{"formula": "Pt2Co2SiPd3", "sg": "Pm", "xc": "PBEsol", "total magnetic moment per atom [μB/atom]": 0.55}
{"formula": "tetragonal CrN", "sg": "I4/mmm", "case": "ε_biax = +1% in the (001) plane", "xc": "PBEsol", "total magnetic moment per atom [μB/atom]": 0.00}